Calculated properties

r2SCAN gives interstitial Mo in amorphous ZrO$_{2}$ (charge 0 e, most stable site in each amorphous cell, cell-averaged) (remark: not checked against measurements; a learned potential made the glass; an electronic state is unsure) an E$_{sol}$ (ref. bulk Mo) of 2.99 eV and a solution energy relative to a free Mo atom of -2.63 eV.
HSE06 gives HfO$_{2}$/GaAs(110) interface with a nearby oxygen vacancy (2.0 Å deep in a-HfO$_{2}$ from interface 1 (top (110) surface of GaAs), 3-fold Hf-coordinated site) (remark: one site in one model) a total spin moment in charge state -2 of 0.00 μB and a shortest Hf–Hf internuclear distance across the vacancy with defect charge q = -2 of 3.18 Å.
r²SCAN+rVV10//rev-vdW-DF2 gives the reaction chd* → cyclo[CH2CHCHCHCHCH]* + H* on Ru(0001) precovered with 3.1 Me-amd per nm² (1.59 nm² cell, Me-amd: N,N'-dimethylacetamidinate, chd: 1,3-cyclohexadiene) (remark: the same calculation in rev-vdW-DF2 missed its lab check on clean surfaces' barriers) an E$_{TS}$ − E$_{IS}$, with the adsorbed reactant as initial state of 0.18 eV.
r²SCAN molecular dynamics gives the recoil ejection of MoF from the surface of (100)-oriented molybdenum with 5.1 × 10¹⁴ fluorine atoms/cm² added to its bare surface (outward-normal kick to the whole MoF group incl. shared ligands, 9 Mo-Mo and 1 F-Mo bonds to the surface, Mo 1.48 Å below the highest atom, 0.79 nm² cell, 0 K, single trajectory at 7.331 eV recoil) a max. MoF restoring force of 3.36 eV/Å, a Δz of MoF at F$_{max}$ of 0.45 Å, a polar emission angle of MoF on clearing the surface of 13 degrees, an in-plane centre-of-mass kinetic energy of the MoF group as it comes free of 0.02 eV, a rotation-vibration kinetic energy of the MoF fragment as it breaks free of the surface of 0.16 eV and a slab KE as the MoF fragment clears the surface of 0.17 eV.
r²SCAN+rVV10 gives perovskite SrTiO$_{3}$:Ca,Zr (4 Ca_Sr + 4 Zr_Ti per 8 f.u.) (single quasirandom supercell with P1 symmetry at zero stress) (remark: not checked against measurements) a mean Sr–X distance (X = bonded atom) of 2.642 Å, a shortest Sr bond length of 2.413 Å, an effective coordination number (ECN) of strontium of 8.4, a maximum displacement d$_{max}$ of Sr from its ideal site of 0.20 Å, a mean Ca–X distance (X = bonded atom) of 2.511 Å and a shortest Ca bond length of 2.336 Å.
LDA on r²SCAN+rVV10 geometries predicts that a slab model of the orthorhombic Pbcn Hf$_{0.5}$Zr$_{0.5}$O$_{2}$ (111) surface (free-standing, 5 cation layers) (hkl for a, b, c = 4.9, 5.7, 5.2 Å, Hf and Zr on alternating planes, lateral lattice relaxed, per-area values on the as-cut area, no adsorbates) (remark: not checked against measurements; the film left that phase as it relaxed, and what it became depends on the search) has a surface excess energy per unit area relative to the parent crystal, averaged over both sides of 0.592 J m-2, an energy above the bulk monoclinic (P21/c) polymorph of 373.1 meV per cation and an absolute vacuum-level difference between the two surfaces of 0.01 eV.
RPBE-D3(0) on r²SCAN+rVV10 geometries predicts that one F atom on a suspended h-BN monolayer with a N-centred tetravacancy (the N and its three nearest neighbours removed) (in its as-landed position) (remark: bonds of the sheet break open) has a net spin moment of 1 μB.
r2SCAN predicts that N substituting for O near the a-SiO$_{2}$/a-InGaZnO$_{4}$ interface (a-InGaZnO$_{4}$ side, 0.8 Å from interface 1, local coordination 1 Ga + 1 In + 1 Si) (remark: one site in one model; the glass itself may hold the carrier; includes a wider rearrangement of the stack; not converged with the cell's size; an unsure charge correction; the same calculation in HSE06 missed its lab check) has an E(+5/-1) − E$_{V}$, with E$_{V}$ of amorphous InGaZnO$_{4}$ of 1.31 eV.